Simulation summary

r2SCAN on HSE06 geometries gives P on O's site in α-Al2O3 in R-3c (charge 0, spin 1/2, about C2 symmetry, nucleus: Al with 5 O at 1.78 to 2.12 Å and 1 P at 2.12 Å, 2.12 Å from the atom with the most spin, mean of 2 alike) (remark: the isotropic part lacks core polarization) an isotropic ²⁷Al hyperfine coupling a of -24.5 MHz and an axial ²⁷Al hyperfine coupling b (A∥ = a + 2b) of 0.96 MHz.
r2SCAN on HSE06 geometries gives an Al antisite on the N site in w-AlN (charge +1, spin 3/2, about C3v symmetry, nucleus: Al with 4 Al at 2.37 to 2.39 Å, part of the defect and with the most spin) (remark: the isotropic part lacks core polarization) an isotropic ²⁷Al hyperfine coupling a of 94.1 MHz and an axial ²⁷Al hyperfine coupling b (A∥ = a + 2b) of -1.33 MHz.